{"formula": "MgF2", "sg": "P42/mnm", "case": "rutile-type structure, in shear on (010) along [001], other stresses relaxed", "xc": "DFT (r2SCAN)", "stiffness of the softest long-wavelength acoustic mode at a shear strain of 31.5% [GPa]": 14.9}
{"formula": "IrSi", "sg": "Pnma", "case": "MnP-type structure, axes b < a < c, in shear on (101) along [010], other stresses relaxed", "xc": "DFT (r2SCAN)", "stiffness of the softest long-wavelength acoustic mode at a shear strain of 10.5% [GPa]": 29.4, "stiffness of the softest long-wavelength acoustic mode at a shear strain of 14% [GPa]": 11.6}
{"formula": "zinc monoxide", "sg": "No. 186", "case": "wurtzite, uniaxial tension along [101̄1], all other stress components relaxed", "xc": "DFT (r2SCAN)", "stiffness of the softest long-wavelength acoustic mode at a tensile strain of 18.8% [GPa]": 5.9}
{"formula": "scandium trialuminide", "sg": "No. 221", "case": "L12 phase, triaxial (hydrostatic) tensile loading", "xc": "DFT (r2SCAN)", "effective elastic constant of the slowest sound wave at a mean linear strain of 8% [GPa]": 28.2, "effective elastic constant of the slowest sound wave at a mean linear strain of 10% [GPa]": 17.2}
{"formula": "InAs", "sg": "F-43m", "case": "in tension along [221], other stresses relaxed", "xc": "DFT (r2SCAN)", "stiffness of the softest long-wavelength acoustic mode at a tensile strain of 17.5% [GPa]": 4.2}
{"formula": "cadmium(II) telluride", "sg": "No. 216", "case": "tensile axis ∥ [211], all other σij = 0", "xc": "DFT (r2SCAN)", "stiffness of the softest long-wavelength acoustic mode at a tensile strain of 17.5% [GPa]": 2.0}
{"formula": "boron nitride", "sg": "No. 194", "case": "layered hexagonal polymorph, sheared along [11̄00] on (0001) planes, other stresses relaxed", "xc": "r2SCAN+rVV10", "stiffness of the softest long-wavelength acoustic mode at a shear strain of 7% [GPa]": 2.1}
{"formula": "moly disilicide", "sg": "No. 180", "case": "C40 structure, (0001)[011̄0] shear, all other stress components relaxed", "xc": "DFT (r2SCAN)", "remark": "treated as a metal, though r2SCAN gives it a small gap", "stiffness of the softest long-wavelength acoustic mode at a shear strain of 21% [GPa]": 42.3}
{"formula": "RuSi", "sg": "Pm-3m", "case": "in biaxial tension in (100), equal strains in the plane, free along its normal", "xc": "DFT (r2SCAN)", "remark": "past the first instability in r2SCAN", "effective elastic constant of the slowest sound wave at a biaxial strain of 8% [GPa]": 10.6, "effective elastic constant of the slowest sound wave at a biaxial strain of 12% [GPa]": -15.9}
{"formula": "elemental ruthenium", "sg": "No. 225", "case": "constant hydrostatic P = −2 GPa, (111)[112̄] shear, other σij relaxed, stress and strain referenced to the state under P alone", "xc": "DFT (r2SCAN)", "remark": "past the first instability in r2SCAN", "stiffness of the softest long-wavelength acoustic mode at a shear strain of 10.5% [GPa]": 127.7, "stiffness of the softest long-wavelength acoustic mode at a shear strain of 14% [GPa]": 98.5, "stiffness of the softest long-wavelength acoustic mode at a shear strain of 21% [GPa]": 6.2}
{"formula": "cobalt metal", "sg": "No. 194", "case": "under (112̄0)[0001] shear, all other stress components relaxed", "xc": "DFT (PBEsol)", "remark": "past the first instability in PBEsol", "stiffness of the softest long-wavelength acoustic mode at a shear strain of 12.2% [GPa]": -67.7, "stiffness of the softest long-wavelength acoustic mode at a shear strain of 14% [GPa]": -365.7}
{"formula": "hafnium(IV) carbide", "sg": "No. 225", "case": "tensile axis ∥ [110], all other σij = 0", "xc": "DFT (r2SCAN)", "stiffness of the softest long-wavelength acoustic mode at a tensile strain of 15% [GPa]": 40.1}